Simulation summary

* C2 Ni1 Yb1 (#38): PBEsol formation enthalpy -0.29 eV per atom
* B1 Ga1 O4 Zn1 (#62): r²SCAN formation enthalpy -2.13 eV per atom
* RuRh3Be16Al4 (R3m): r²SCAN formation enthalpy -0.55 eV per atom
* Fe5 Mn1 Si2 (#123): r²SCAN formation enthalpy -0.17 eV per atom
* Au1 Cd2 Ga1 Te4 (#121): r2SCAN+rVV10 formation enthalpy -0.36 eV per atom
* Ca1 N2 Sn1 (#166): r²SCAN formation enthalpy -0.60 eV per atom
* C1 Ge3 Hf5 (#193): r²SCAN formation enthalpy -0.86 eV per atom
* Ca1 N8 Y7 (#225): r²SCAN formation enthalpy -1.78 eV per atom